Simulation summary

Crystal	Space group	Case	Theory	log₁₀ D_tr of Cu (or upper bound) at 600 K for a vacancy fraction of 4% on its sublattice (classical MD, DFT-corrected potential) [cm²/s]
CuZrNS	R-3m, #166	element: Cu, temperature: 600, vacancies: 4	PET-MAD corrected by r2SCAN, by classical dynamics	-5.40